{"formula": "amorphous phase of InGaZnO₄ (3 K/ps quench)", "case": "Ga atom (neighbours O at 1.91, 1.92, 2.01 and 2.03 Å; H at 1.61 Å; nearest metal Ga at 2.93 Å; 1.61 Å from the defect) at an O vacancy holding two H (charge +2; as one H on metal and a hydroxyl; the missing O was bonded to 3 Ga; nearest metals Ga at 1.6 Å, Ga at 2.1 Å, Ga at 2.7 Å, Ga at 2.9 Å and In at 3.4 Å)", "xc": "LAK ΔSCF on r2SCAN geometries", "remark": "not checked against measurements; a learned potential made the glass; includes a lasting rearrangement of the glass; without the cell's charged background, about 0.2 eV higher per unit of positive charge", "Ga 2p core-level shift (CLS) from the mean Ga binding energy in the pristine film [eV]": 0.12}